Calculated properties

Formula  Theory  TS Ta···O distance (bond cleavage) [Å]  Magnitude of the imaginary frequency at the transition state in the rigid-slab approximation [cm^-1]  net adsorbate charge at the transition state from Bader analysis [e]  Zero-point energy correction to the forward activation energy [eV]
fragmentation Ta(CH3O)5(a) → Ta(CH3O)4(a) + CH3O(a) on (10-11)-oriented ε-TaN with nitrogen termination  rev-vdW-DF2  2.79  114  -0.59  0.01